crystal	case	theory	remark	¹⁷O C_Q [MHz]
melt-quenched amorphous InGaZnO4 (quench rate 3 K/ps)	O atom (bonded to 3 In and 1 Zn; 2.60 Å from the defect) at interstitial H (charge -1; as H on metal; nearest metals Zn at 1.7 Å, Zn at 1.9 Å, In at 2.2 Å, Ga at 2.7 Å and Ga at 3.1 Å)	LAK on r²SCAN geometries	such values missed their lab check; a learned potential made the glass; usually not the lowest form at this charge; includes a lasting rearrangement of the glass	-2.28